Computed values

Within HSE06, Eu3HgSTe3 (space group R3m) (+3% biaxial strain in the (11-20) plane) is found to have a highest spin magnetic moment among all atomic sites of 6.965 μB.
Ag<sub>2</sub>Cu<sub>3</sub>PdSn<sub>6</sub> (space group P3m1) (+2% uniaxial deformation along [0001]) was studied in PET-OMAD-S (machine-learned potential), where its cell volume per atom equals 20.0 Å³/atom.
Within LDA, Cu2BiSbS2Cl4 (space group Amm2) (remark: doubtful: it relaxed to a cell whose proportions differ from the given one's by over 8%) is found to have a formation energy from the elements of -0.87 eV/atom.
O<sub>6</sub>Sr<sub>2</sub>TiZr (space group C2/m) was studied in rigid-ion Morse (force field), where its lowest optical phonon frequency at Γ (imaginary shown as negative) equals 20.24 cm⁻¹.
Ba3SrPd2O6 (space group C2) was studied in MACE-MPA-0 (machine-learned potential), where its cell volume per atom equals 17.6 Å³/atom.
Within optB88-vdW, Br<sub>2</sub>Cl<sub>4</sub>K<sub>2</sub>Te (space group I4/mmm) is found to have a lowest optical phonon frequency at Γ (imaginary shown as negative) of -57.44 cm⁻¹.
CrF<sub>6</sub>Ni (space group R-3) ((0001) plane strained biaxially by -2%) was studied in r²SCAN0, where its calculated electronic band gap equals 3.69 eV.
D022 NbPd<sub>3</sub> (space group I4/mmm) ((110) plane strained biaxially by -1.5%) was studied in MS0, where its D(E) averaged from about 0.2 eV below to about 0.2 eV above E<sub>F</sub> equals 0.416 states/eV per atom and its ⟨v<sub>F</sub>⟩ equals 4.811 10⁵ m/s.
Within PBEsol, Au<sub>5</sub>BiS<sub>4</sub> (space group P-1) is found to have a cell volume per atom of 22.2 Å³/atom.
Within PBEsol, B<sub>2</sub>OTi<sub>3</sub> (space group C2/m) is found to have a cell volume per atom of 10.5 Å³/atom.
Within GFN1-xTB (tight binding), MoPd<sub>8</sub> (space group I4/mmm) (remark: without LO-TO splitting) is found to have an ω<sub>max</sub>(Γ) of 177 cm⁻¹.
F<sub>4</sub>HLi<sub>5</sub> (space group R-3m) was studied in HSE06, where its unit cell dimension a equals 2.833 Å, its c-axis lattice parameter equals 34.81 Å, its D<sub>calc</sub> equals 2.300 g/cm³, its average nearest-neighbor distance equals 2.004 Å, its shortest Li nearest-neighbour distance equals 2.000 Å and its largest Li–ligand distance in the first coordination shell equals 2.015 Å.